Calculated properties

According to HSE06 on r2SCAN geometries, an In atom (bonded to 6 O; 2.89 Å from the defect) at interstitial H (charge +1; as a hydroxyl; nearest metals Ga at 2.5 Å, Ga at 2.6 Å, Ga at 2.7 Å, In at 2.8 Å and Zn at 2.8 Å) in amorphous InGaZnO$_4$ cooled from the melt at 270 K/ps (remark: such values missed their lab check, which had only other elements; a learned potential made the glass) has a ¹¹⁵In quadrupolar coupling constant C_Q of -289 MHz.